crystal, system, method, remark, result
"O vacancy whose neighbors include 2 N in place of 2 O, near the interface of a-HfO2 on a-In3GaZn2O8", 0.5 Å from interface 1 on the amorphous In3GaZn2O8 side, DFT-HSE06, one site in one model; the glass itself may hold the carrier; the defect moves or rebonds away from this site; includes a wider rearrangement of the stack; this method missed its lab check, thermodynamic transition level ε(+3/0) relative to the valence band maximum of amorphous In3GaZn2O8 2.03 eV
monoclinic HfO2, "complex formed by substitutional C on the O site and substitutional F on the O site, charge +2, spin 1/2, on the O site with 3 Hf at a mean 2.08 Å and the O site with 3 Hf at a mean 2.08 Å, about C1 symmetry, nucleus: O with 3 Hf at 2.05 to 2.13 Å, 2.77 Å from the atom with the most spin", r2SCAN on HSE06 geometries, "the sign means little, as η is near 1", e²qQ/h for ¹⁷O 0.58 MHz
monoclinic (P21/c) HfO2 with N on 6.25% of the anion sites and compensating vacancies on 3.12% of the O sites, "stress-free, Hf32O58N4 cell", r2SCAN+rVV10, -, ρ 10.079 g/cm^3; effective polar phonon wavenumber 350 cm^-1
wurtzite AlN with Sr on 12.5% of the cation sites and Ti on 12.5% of the cation sites, "stress-free, one quasi-random Al36Sr6Ti6N48 cell, single domain", DFT (LDA), the same calculation in r2SCAN+rVV10 missed its lab check, "d33 piezoelectric coefficient 8.1 pm/V; d31 piezoelectric coefficient -3.4 pm/V; d15 piezoelectric coefficient -4.6 pm/V; piezoelectric strain coefficient d33,f of a laterally clamped film, along c 5.33 pm/V"
gas-phase dissociative electron attachment e⁻ + C5Me5 → C10H14 (SMILES C=C1C(C)=C(C)C(C)=C1C) + H⁻, parent molecule: pentamethylcyclopentadienyl radical, B2GP-PLYP-D3(BJ)//ωB97X-D3(BJ), not checked against measurements, 0 K thermochemical limit for the reaction 1.55 eV
K + Ta system (two neutral atoms in free space), "collision: head-on, energy: CM frame, electronic state: lowest found", scalar-relativistic CCSD(T), "not checked against measurements; lacks spin-orbit coupling, which matters here", apsis of the collision at 10 eV 1.680 angstrom; apsis of the collision at 30 eV 1.394 angstrom; apsis of the collision at 100 eV 1.088 angstrom
intermediate in the aqueous cleavage of the Si-H bond of SiH(SiH3)2-H (a cluster model of silicon) by two HF, "3 further explicit waters, etchant at 1 mol/L, its parts already together, associative path; at this point: adduct", ωB97M-V/SMD//B3LYP-D4, -, Wiberg bond order between the central Si and the leaving H 0.62; q_IAO(central Si) 0.46 e; q_IAO(leaving H) -0.29 e; Wiberg bond index of the newly formed Si–F bond 0.31
Ir(211): SiHOC(CF3)(CHC(CF3)(O))* -> SiOC(CF3)(CHC(CF3)(O))* + H*, -, harmonic transition-state theory on optB88-vdW//rev-vdW-DF2, the same calculation in rev-vdW-DF2 missed its lab check on barriers; the saddle has no imaginary mode on a rigid slab; the saddle is mainly another motion than the bond's breaking, "log10 k_fwd (s⁻¹) at 200 °C 12.4; log10 k_fwd (s⁻¹) at 300 °C 12.4; log10 k_fwd (s⁻¹) at 400 °C 12.4; log10 of the site-normalized backward rate constant in s⁻¹ at unit coverages, 300 °C 3.1"
a-InGaZnO4 (cooling rate 270 K/ps), "In atom (neighbours O at 2.03, 2.05, 2.21, 2.25 and 2.31 Å; nearest metal Ga at 2.88 Å; 2.4 Å from the defect) at an O vacancy (charge +2; the missing O was bonded to 2 In and 2 Zn; nearest metals In at 2.2 Å, In at 2.4 Å, Zn at 2.7 Å, Zn at 2.9 Å and Zn at 3.1 Å)", HSE06 on r2SCAN geometries, "such values missed their lab check, which had only other elements; a learned potential made the glass; the sign means little, as η is near 1", indium-115 quadrupolar coupling C_Q -319 MHz; electric field gradient asymmetry parameter 0.91
Co/Si-terminated CoSi(100) with an adlayer of N atoms, lateral cell area: 1.17 nm², rev-vdW-DF2, not checked against measurements; lies above a mixture of thinner and denser layers in rev-vdW-DF2, "E_f per adsorbate at 5.1 nm⁻² (average, referenced to N2(g)) 0.11 eV"
O vacancy in amorphous In–Ga–Zn–O with a cation ratio In:Ga:Zn of 5:1:6, realization no. 6 of the 162-atom cell, HISS + transition-state theory with r2SCAN prefactors, a learned potential made the glass; not checked against measurements, lg(D / cm² s⁻¹) at 100 °C for q = +2 -14.5; lg(D / cm² s⁻¹) at 200 °C for q = +2 -11.5; lg(D / cm² s⁻¹) at 300 °C for q = +2 -9.6; lg(D / cm² s⁻¹) at 400 °C for q = +2 -8.4
clean amorphous Al2O3 surface, surface Al atom (bonded to 5 O; 0.9 Å below the surface's top heavy atom), r2SCAN on r2SCAN+rVV10 geometries, "one small patch, and a learned potential made the glass", "ground-state partial charge on Al from Bader analysis 2.51 e; Bader charge on Al in the core-hole state, including the charge of the hole 2.97 e"
heavily doped InGaZnO4 (R3m) in which 1.4×10²¹ magnesium atoms per cm³ replace 11.1% of the zinc atoms, "crystalline, separate Ga and Zn layers, periodic dopants (q = 0), undoped r2SCAN cell, w/o SOC", LAK on r2SCAN geometries, the same calculation in HSE06 missed its lab check, "theoretical energy gap change due to doping, between the band edges of host character 0.099 eV"
HP-LaPdSn, after r2SCAN structural relaxation, PBEsol + Boltzmann transport with a constant relaxation time, the same calculation in r2SCAN missed its lab check on Hall coefficients for a constant mean free path; so anisotropic that a polycrystal's value can lie far from the mean, "weak-field ordinary Hall coefficient at 295 K with the magnetic field along the a axis 5.55 ×10⁻¹⁰ m³/C; normal Hall coefficient at 295 K in a weak magnetic field parallel to c (negative for n-type conduction) -25.8 ×10⁻¹⁰ m³/C; low-field ordinary Hall constant at 295 K, averaged over field directions (positive if hole-like) -4.89 ×10⁻¹⁰ m³/C"
"H-precovered Si0.75Ge0.25(001)-(2×1), reaction site excepted", "reaction Cl* + H* → HCl(g) (recombinative desorption) at the two atoms of one dimer (Si-Cl and Si-H), lateral cell area of 2.41 nm²", r2SCAN+rVV10, one random arrangement of the alloy, ZPE(separated products) − ZPE(initial state) -0.08 eV
isolated Rh adatom on Mo(110) with a 0.5 ML (2×1) overlayer of O occupying threefold hollow sites, allowing chemical reaction with the surface, RPBE, "the same calculation in r2SCAN+rVV10 missed its lab check; it reacts with the surface, and a lower structure may well be missing", "energy gain on adsorption of an isolated atom, E(slab) + E(free atom) − E(adatom/slab) 4.13 eV"